{"formula": "Ta3TeI7", "sg": "P63mc", "case": "sheet, 1 layer", "xc": "r²SCAN+D3(BJ)", "mean nearest-neighbour (NN) spacing [Å]": 2.811, "vertical height h between the lowest and highest atoms [Å]": 3.978, "length of lattice vector a [Å]": 7.633}
{"formula": "(100) Fe4NiPd2Pt2 surface", "sg": "C2/m, #12", "case": "thickness t = 10.7 Å", "xc": "DFT-r2SCAN", "surface energy per unit area [J m-2]": 2.03}
{"formula": "(10-10) AuInY surface", "sg": "P-62m, #189", "case": "thickness t = 19.8 Å", "xc": "DFT (LDA)", "remark": "doubtful: it includes the strain energy of another functional's geometry", "surface energy per unit area [J m-2]": 1.68}
{"formula": "Ag7Rh", "sg": "Fm-3m, #225", "case": "neutral silver vacancy defect (next to 12 Ag), 32-site supercell", "xc": "WC", "electronic DOS in a window of about ±0.4 eV centered on the Fermi energy [states/eV per atom]": 0.501}
{"formula": "nickel metavanadate (NiV2O6)", "sg": "Amm2, #38", "case": "(010) face, thickness t = 8.0 Å", "xc": "DFT-HSE06", "mean nearest-neighbour (NN) spacing [Å]": 1.715, "z_max − z_min of the slab's atomic positions [Å]": 7.756, "smallest interatomic separation [Å]": 1.542}
{"formula": "Ti4GaAlN2", "sg": "P-6m2", "case": "(11-20) surface, 7.4 Å film", "xc": "BEEF-vdW", "theoretical bandgap [eV]": 0.00}
{"formula": "(10-10) BiCsSn surface", "sg": "P63mc, #186", "case": "thickness t = 15.8 Å", "xc": "N12", "remark": "doubtful: it includes the strain energy of another functional's geometry", "surface energy per unit area [J m-2]": 0.33}
{"formula": "Ga5N3Se3", "sg": "Pmm2, #25", "xc": "DFT-PBEsol", "theoretical bandgap [eV]": 0.00}
{"formula": "Mn3Ni12Ta", "sg": "P4/mmm, #123", "xc": "DFT (LDA)", "electronic DOS in a window of about ±0.4 eV centered on the Fermi energy [states/eV per atom]": 0.980, "spin polarization P close to the Fermi level [%]": 31.17, "maximum site-projected spin moment [μ_B]": 3.028}
{"formula": "(001) ordered Cd0.8Hg0.2O surface", "sg": "I4/m, #87", "case": "thickness t = 4.7 Å", "xc": "DFT-HSE06", "remark": "doubtful: it includes the strain energy of another functional's geometry", "surface energy per unit area [J m-2]": 0.59}
{"formula": "Al3TiZr4", "sg": "Fmmm, #69", "xc": "MACE-MPA-0 (machine-learned potential)", "Debye temperature from elastic constants [K]": 379.7}
{"formula": "(11-20) Ag2CoCu surface", "sg": "R3m, #160", "case": "thickness t = 6.8 Å", "xc": "DFT-PBEsol", "electronic DOS in a window of about ±0.2 eV centered on the Fermi energy [states/eV per atom]": 0.706, "spin polarization P close to the Fermi level [%]": -54.31, "maximum site-projected spin moment [μ_B]": 1.819}
{"formula": "rhodium (Rh)", "case": "(0001) thin film, ~13 Å thick, outermost Rh replaced by Ni", "xc": "DFT-HSE06", "theoretical bandgap [eV]": 0.00}
{"formula": "(001) InPoRb surface", "sg": "Cmcm, #63", "case": "thickness t = 8.3 Å", "xc": "DFT-HSE06", "E_vac − E_VBM [eV]": 3.73}
{"formula": "CoCu4Pb2Se8Zn", "sg": "Amm2, #38", "xc": "MACE-MPA-0 (machine-learned potential)", "polycrystalline shear wave velocity [km/s]": 1.382, "Debye temperature from elastic constants [K]": 160.6}
{"formula": "Au2Cu8Ge", "sg": "C2/m", "case": "(100) surface, 12.6 Å film", "xc": "DFT-PBEsol", "theoretical bandgap [eV]": 0.00}
{"formula": "N2O6Zn", "sg": "Pa-3, #205", "case": "neutral oxygen vacancy defect, 36-atom cell, chemical potentials of the pure elements", "xc": "SevenNet-l3i5+D3(BJ) (machine-learned potential)", "formation energy E_f [eV]": 1.31}
{"formula": "Co4InMn", "sg": "F-43m, #216", "xc": "r²SCAN+rVV10", "electronic DOS in a window of about ±0.4 eV centered on the Fermi energy [states/eV per atom]": 0.826, "spin polarization P close to the Fermi level [%]": -59.79, "maximum site-projected spin moment [μ_B]": 3.814}
{"formula": "BiGeLiTe3", "sg": "P3m1, #156", "xc": "DFT-r2SCAN", "electron effective mass m* [m_e]": 0.25}
{"formula": "InLaSe2TeZn", "sg": "Pm, #6", "xc": "DFT-r2SCAN", "polycrystalline shear wave velocity [km/s]": 1.592, "Debye temperature from elastic constants [K]": 164.9}
{"formula": "Zr4N3", "sg": "Cmmm", "xc": "DFT-PBEsol", "cell volume per atom [A^3/atom]": 13.5}
{"formula": "Ag3CuHg2S8Si2", "sg": "P1, #1", "xc": "DFT-PBEsol", "hole conductivity effective mass (directional harmonic mean) [m_e]": 0.496, "enthalpy of mixing ΔH_mix from the Pmn21 end members Cu2HgSiS4 and Ag2HgSiS4 [meV atom⁻¹]": 5.142}
{"formula": "(100) CoInTi2 surface", "sg": "C2/m, #12", "case": "thickness t = 12.3 Å", "xc": "DFT (LDA)", "electron work function [eV]": 3.03}
{"formula": "chalcopyrite cadmium tin phosphide", "case": "gallium on the cadmium site, 1 in every 8 substituted", "xc": "DFT-HSE06", "theoretical largest gap near EF [eV]": 0.932, "theoretical occupied-unoccupied gap [eV]": 0.000, "measured": "undoped CdSnP2 (chalcopyrite, I-42d): band gap 1.17 eV (298 K, direct)"}
{"formula": "(10-11) Co5Ge3 surface", "sg": "P63/mcm, #193", "case": "thickness t = 3.7 Å", "xc": "PBEsol+DMFT", "largest local d moment surviving at long times in the paramagnet [μ_B]": 1.279, "max. instantaneous d moment [μ_B]": 1.747, "quasiparticle mass enhancement": 2.606}
{"formula": "TaNbV2Ni12", "sg": "Fmm2", "xc": "DFT-PBEsol", "cell volume per atom [A^3/atom]": 11.3}
{"formula": "Cu3Na3P2SSe7", "sg": "P1, #1", "xc": "PET-OMat-S+D3(BJ) (machine-learned potential)", "ΔHf [eV atom⁻¹]": -0.42}
{"formula": "ordered Ta0.25Nb0.75Mo", "sg": "Pmmm, #47", "case": "lead on the molybdenum site (next to 4 Nb and 4 Ta), 1 in every 16 substituted", "xc": "DFT-r2SCAN", "ΔE_sub [eV]": 1.61}
{"formula": "Fe2GaIr4Pd2Ti4Zn3", "sg": "Fmm2, #42", "xc": "BLYP", "electronic DOS in a window of about ±0.4 eV centered on the Fermi energy [states/eV per atom]": 0.373}
{"formula": "NNbO3Zr", "sg": "P21, #4", "case": "neutral oxygen vacancy defect (next to 2 Nb and 1 Zr), 24-site supercell", "xc": "DFT-PBEsol", "theoretical largest gap near EF [eV]": 1.707, "theoretical occupied-unoccupied gap [eV]": 0.250}
{"formula": "(11-20) AsAuLa surface", "sg": "P3m1, #156", "case": "thickness t = 11.0 Å", "xc": "MS-PBEl", "electronic DOS in a window of about ±0.2 eV centered on the Fermi energy [states/eV per atom]": 0.283}
{"formula": "BeF3Rb", "sg": "P212121, #19", "case": "neutral fluorine vacancy defect (site 1 of 3), 40-atom cell, chemical potentials of the pure elements", "xc": "r²SCAN+rVV10", "formation energy E_f [eV]": 7.32}